Simulation summary

HISS predicts that monoclinic InN4ScY2 (C2/m, #12) has an average volume per atom of 13.1 Å^3/atom.
SevenNet-0 (machine-learned potential) gives CuPt-ordered GaAlAs2 (R3m) (+0.75% biaxial strain in the (0001) plane) an average volume per atom of 23.9 Å^3/atom.
optB88-vdW gives spinel tritin tetranitride an average volume per atom of 13.6 Å^3/atom.
mBEEF predicts that orthorhombic Cl5Cs2ISn2 (Amm2, #38) (+2% biaxial strain in the (001) plane) has an average volume per atom of 39.4 Å^3/atom.